DFT results

We ran r2SCAN+U+rVV10 on Fr2Mn3Cl8 (C2/m) and found that its hole mass parallel to the c-axis is 6.7 mₑ.

We ran r2SCAN+rVV10 on Sr6Bi3Sb (#14) and found that its valence-band hole effective mass at an angle of 12° to c is 0.68 mₑ, its hole effective mass along b is 1.9 mₑ and its hole effective mass m_h* at 12° from the (100) normal is 2.7 mₑ.

When CsRbRuO4 (P21/m) is calculated with r2SCAN, the hole effective mass m_h* at 16° from [100] is 33 mₑ.

When K2RhBr5 (Cmcm) is calculated with r2SCAN+rVV10, the a-axis hole effective mass is 3.1 mₑ, the hole effective mass along b is 4.6 mₑ and the hole mass parallel to the c-axis is 5.8 mₑ.

We ran r2SCAN+rVV10 on RbTlCl2F2 (#63) and found that its a-axis hole effective mass is 1.6 mₑ, its hole effective mass along b is 1.8 mₑ and its hole mass parallel to the c-axis is 6.6 mₑ.

When Hg2ZrS2 (#164) is calculated with r2SCAN+rVV10, the hole effective mass in the ab plane is 0.47 mₑ and the hole mass parallel to the c-axis is 0.85 mₑ.

We ran r2SCAN+rVV10 on KCuSbBr6 (C2) and found that its hole mass 6° off [101] is 1.5 mₑ, its hole effective mass along b is 2.2 mₑ and its hole mass 3° off [10−1] is 7.9 mₑ.

We ran r2SCAN on NpO(AsO4) (#15) and found that its [101] hole mass is 6.3 mₑ and its hole effective mass along b is 7.2 mₑ.

When KV5Se8 (Cm) is calculated with r2SCAN, the hole effective mass along b is 5.1 mₑ, the [10−1] hole mass is 7.0 mₑ and the effective mass of holes at 22° to the ab-plane normal is 15 mₑ.

We ran r2SCAN+rVV10 on Cs2BaThS4 (#10) and found that its hole effective mass along b is 1.0 mₑ, its hole effective mass m_h* at 2° from the (100) normal is 1.1 mₑ and its valence-band hole effective mass at an angle of 2° to c is 1.9 mₑ.

We ran r2SCAN on strontium selenate (#64) and found that its a-axis hole effective mass is 4.6 mₑ, its hole effective mass along b is 4.7 mₑ and its hole mass parallel to the c-axis is 7.2 mₑ.

When MnSb4S7 (#12) is calculated with r2SCAN+rVV10, the hole mass 8° off [10−1] is 0.70 mₑ, the hole effective mass along b is 1.5 mₑ and the hole mass 11° off [101] is 1.6 mₑ.

We ran r2SCAN on calcium heptafluorotantalate (#11) and found that its hole effective mass along b is 2.2 mₑ, its hole effective mass m_h* at 16° from [100] is 11 mₑ and its effective mass of holes at 16° to the ab-plane normal is 16 mₑ.

We ran r2SCAN+rVV10 on CuIn2Se3I (#8) and found that its hole effective mass along b is 0.34 mₑ, its valence-band hole effective mass at an angle of 4° to c is 1.6 mₑ and its hole effective mass m_h* at 4° from the (100) normal is 27 mₑ.

We ran r2SCAN+U on LiGaCrO4 (#15) and found that its hole mass parallel to the c-axis is 1.5 mₑ, its hole effective mass perpendicular to the bc plane is 4.6 mₑ and its hole effective mass along b is 27 mₑ.

We ran r2SCAN on Rb3ScSi2O7 (#194) and found that its hole effective mass in the ab plane is 1.5 mₑ.

We ran r2SCAN on PdCrPaO6 (#163) and found that its hole effective mass in the ab plane is 9.2 mₑ and its hole mass parallel to the c-axis is 6.5 mₑ.

We ran r2SCAN+rVV10 on PrHBrCl (R3m) and found that its hole effective mass in the ab plane is 1.8 mₑ and its hole mass parallel to the c-axis is 1.6 mₑ.

When Na3CrPu2Se6 (#12) is calculated with r2SCAN, the hole effective mass m_h* at 4° from [100] is 0.32 mₑ, the hole effective mass along b is 1.2 mₑ and the effective mass of holes at 4° to the ab-plane normal is 4.7 mₑ.

We ran r2SCAN on ordered CuGaTe0.5Se1.5 (#5) and found that its effective mass of holes at 31° to the ab-plane normal is 0.42 mₑ, its hole effective mass along b is 0.64 mₑ and its hole effective mass m_h* at 31° from [100] is 0.89 mₑ.

We ran r2SCAN+rVV10 on Sr2CaUS6 (#14) and found that its effective hole mass along the ab-plane normal is 1.4 mₑ, its hole effective mass along b is 7.0 mₑ and its a-axis hole effective mass is 7.5 mₑ.

We ran r2SCAN+rVV10 on Tl3O(OH) (#12) and found that its valence-band hole effective mass at an angle of 9° to c is 0.61 mₑ, its hole effective mass along b is 2.1 mₑ and its hole effective mass m_h* at 9° from the (100) normal is 5.0 mₑ.

We ran r2SCAN on Na2S2O7 (P-1) and found that its hole mass 14° off [011] is 7.4 mₑ, its hole mass 16° off [10−1] is 11 mₑ and its hole mass 21° off [1−10] is 13 mₑ.

When LiHgAs (#70) is calculated with r2SCAN, the hole mass parallel to the c-axis is 0.45 mₑ, the hole effective mass along b is 0.78 mₑ and the a-axis hole effective mass is 1.0 mₑ.

We ran r2SCAN on Cd2Si2AsP3 (C2) and found that its hole effective mass m_h* at 30° from the (100) normal is 0.22 mₑ, its hole effective mass along b is 0.51 mₑ and its valence-band hole effective mass at an angle of 30° to c is 0.78 mₑ.

We ran r2SCAN on NaMgPO4 (Pnma) and found that its hole effective mass along b is 2.6 mₑ and its a-axis hole effective mass is 30 mₑ.

When strontium zinc oxysulfide (#61) is calculated with r2SCAN, the hole effective mass along b is 0.47 mₑ, the hole mass parallel to the c-axis is 1.4 mₑ and the a-axis hole effective mass is 3.2 mₑ.

We ran r2SCAN+rVV10 on BaAgTaSe4 (#11) and found that its hole effective mass perpendicular to the bc plane is 0.84 mₑ, its hole effective mass along b is 1.2 mₑ and its hole mass parallel to the c-axis is 3.5 mₑ.

When CuMg14AlO16 (#123) is calculated with r2SCAN, the hole mass parallel to the c-axis is 1.3 mₑ.

When ordered Na0.5Li0.5ZnBr3 (#15) is calculated with r2SCAN+rVV10, the hole mass 4° off [10−1] is 0.70 mₑ and the effective mass of holes at 21° to the ab-plane normal is 3.5 mₑ.

We ran r2SCAN+rVV10 on δ-germanium disulfide and found that its hole effective mass in the ab plane is 2.5 mₑ and its hole mass parallel to the c-axis is 5.1 mₑ.

When Ba3Sr3Sb2As4 (#189) is calculated with r2SCAN+rVV10, the hole effective mass in the ab plane is 0.97 mₑ and the hole mass parallel to the c-axis is 0.47 mₑ.